Computed values

- PZT 50/50 in No. 123, at 5 GPa, relaxed from the Cmmm structure: PBE enthalpy relative to the P4/mmm structure 0.000 meV/atom
- ScAlN2 in No. 141, at a pressure of 9 GPa: PET-MAD-S 1.6 (machine-learned potential) enthalpy relative to the P4/mmm structure -78.57 meV/atom